With optB88-vdW, we obtain for WC-type molybdenum monophosphide a (ρλ)_ab of 12.92 10⁻¹⁶ Ω m² and a c-axis resistivity–mean free path product of 9.258 10⁻¹⁶ Ω m².
Calculations on Ag (Fm-3m) (-1.5% biaxial strain in the (111) plane) with optB86b-vdW yield a (ρλ)_ab of 8.344 10⁻¹⁶ Ω m², a c-axis resistivity–mean free path product of 8.529 10⁻¹⁶ Ω m² and an average in-plane stress (tensile positive) of -3.329 GPa.
Calculations on Mo2RhV (P4/mmm) (keeping the Ta2VRh lattice) with DFT (PBEsol) yield a (ρλ)_ab of 7.948 10⁻¹⁶ Ω m² and a c-axis resistivity–mean free path product of 9.009 10⁻¹⁶ Ω m².
With vdW-DF2, we obtain for SiTiZn2 (P4/mmm) a (ρλ)_ab of 13.32 10⁻¹⁶ Ω m² and a c-axis resistivity–mean free path product of 17.63 10⁻¹⁶ Ω m².
With DFT (r2SCAN), we obtain for HfMgZn (I4mm) a (ρλ)_ab of 10.42 10⁻¹⁶ Ω m² and a c-axis resistivity–mean free path product of 33.16 10⁻¹⁶ Ω m².
With DFT (PBEsol), we obtain for AgHf2V3 (R-3m) a (ρλ)_ab of 10.37 10⁻¹⁶ Ω m², a c-axis resistivity–mean free path product of 13.75 10⁻¹⁶ Ω m², a Hill-averaged Poisson ratio of 0.304, an aggregate compressional wave velocity VP of 4.966 km/s, a transverse wave speed cT in a polycrystalline solid of 2.635 km/s and a θD from elastic constants of 345.9 K.
With DFT (PBEsol), we obtain for P2ScTi2Zr (I4mm) a (ρλ)_ab of 10.86 10⁻¹⁶ Ω m², a c-axis resistivity–mean free path product of 26.45 10⁻¹⁶ Ω m², a Hill-averaged Poisson ratio of 0.248, an aggregate compressional wave velocity VP of 7.127 km/s, a transverse wave speed cT in a polycrystalline solid of 4.127 km/s and a θD from elastic constants of 541.3 K.
Calculations on body-centered tetragonal indium metal (uniaxial strain ∥ [001]: -2%) with DFT (PBEsol) yield a (ρλ)_ab of 6.891 10⁻¹⁶ Ω m² and a c-axis resistivity–mean free path product of 6.742 10⁻¹⁶ Ω m².
With optPBE-vdW, we obtain for MgScPt (I4mm) (on the lattice of MgScNi) a (ρλ)_ab of 13.27 10⁻¹⁶ Ω m² and a c-axis resistivity–mean free path product of 9.556 10⁻¹⁶ Ω m².
With DFT (r2SCAN), we obtain for CuGaLaNi (R3m) a (ρλ)_ab of 10.30 10⁻¹⁶ Ω m² and a c-axis resistivity–mean free path product of 28.95 10⁻¹⁶ Ω m².
With DFT (PBEsol), we obtain for ZnTi (P4/nmm) a (ρλ)_ab of 8.553 10⁻¹⁶ Ω m² and a c-axis resistivity–mean free path product of 19.97 10⁻¹⁶ Ω m².
With DFT (PBEsol), we obtain for AgGa2Ge (P4/mmm) a (ρλ)_ab of 7.855 10⁻¹⁶ Ω m², a c-axis resistivity–mean free path product of 7.206 10⁻¹⁶ Ω m², a Hill-averaged Poisson ratio of 0.444, an aggregate compressional wave velocity VP of 3.437 km/s, a transverse wave speed cT in a polycrystalline solid of 1.087 km/s and a θD from elastic constants of 141.6 K.
With DFT (r2SCAN), we obtain for BCTa2 (P-6m2) a (ρλ)_ab of 29.18 10⁻¹⁶ Ω m² and a c-axis resistivity–mean free path product of 9.894 10⁻¹⁶ Ω m².
With DFT (r2SCAN), we obtain for B3Ir (P-6m2) a (ρλ)_ab of 11.40 10⁻¹⁶ Ω m² and a c-axis resistivity–mean free path product of 3.859 10⁻¹⁶ Ω m².
With DFT (r2SCAN), we obtain for LaIrPt (P-6m2) a (ρλ)_ab of 66.52 10⁻¹⁶ Ω m² and a c-axis resistivity–mean free path product of 94.48 10⁻¹⁶ Ω m².
With DFT (PBEsol), we obtain for Mo2Nb3 (I4/mmm) a (ρλ)_ab of 6.096 10⁻¹⁶ Ω m², a c-axis resistivity–mean free path product of 8.281 10⁻¹⁶ Ω m², a Hill-averaged Poisson ratio of 0.345, an aggregate compressional wave velocity VP of 5.849 km/s, a transverse wave speed cT in a polycrystalline solid of 2.845 km/s and a θD from elastic constants of 373.7 K. In the lab, Nb0.6Mo0.4 (alloy, bcc, Im-3m) shows a Debye temperature of 371 K (calorimetric).
With DFT (r2SCAN), we obtain for Ir2Rh (I4/mmm) a (ρλ)_ab of 3.921 10⁻¹⁶ Ω m² and a c-axis resistivity–mean free path product of 4.823 10⁻¹⁶ Ω m².
With DFT (LDA), we obtain for CuPd (R-3m) (keeping the PdAg lattice) a (ρλ)_ab of 7.920 10⁻¹⁶ Ω m² and a c-axis resistivity–mean free path product of 12.70 10⁻¹⁶ Ω m².
With DFT (r2SCAN), we obtain for AgMgSrZn (R3m) a (ρλ)_ab of 11.93 10⁻¹⁶ Ω m² and a c-axis resistivity–mean free path product of 18.14 10⁻¹⁶ Ω m².
With BEEF-vdW, we obtain for AlCuNi2 (I-4m2) a (ρλ)_ab of 11.56 10⁻¹⁶ Ω m² and a c-axis resistivity–mean free path product of 6.220 10⁻¹⁶ Ω m².
With DFT (PBEsol), we obtain for LaCoNiB2 (I-4m2) a (ρλ)_ab of 17.51 10⁻¹⁶ Ω m², a c-axis resistivity–mean free path product of 9.901 10⁻¹⁶ Ω m², a Hill-averaged Poisson ratio of 0.255, an aggregate compressional wave velocity VP of 5.969 km/s, a transverse wave speed cT in a polycrystalline solid of 3.424 km/s and a θD from elastic constants of 483.8 K.
Calculations on SbTeY2 (P4/mmm) with TM yield a (ρλ)_ab of 19.43 10⁻¹⁶ Ω m² and a c-axis resistivity–mean free path product of 19.88 10⁻¹⁶ Ω m².
With DFT (r2SCAN), we obtain for MoRu2 (I4/mmm) a (ρλ)_ab of 4.190 10⁻¹⁶ Ω m² and a c-axis resistivity–mean free path product of 5.262 10⁻¹⁶ Ω m².
With DFT (PBEsol), we obtain for GeTi2SiSb2 (P-4m2) a (ρλ)_ab of 12.77 10⁻¹⁶ Ω m², a c-axis resistivity–mean free path product of 46.03 10⁻¹⁶ Ω m², a Hill-averaged Poisson ratio of 0.179, an aggregate compressional wave velocity VP of 5.969 km/s, a transverse wave speed cT in a polycrystalline solid of 3.734 km/s and a θD from elastic constants of 468.1 K.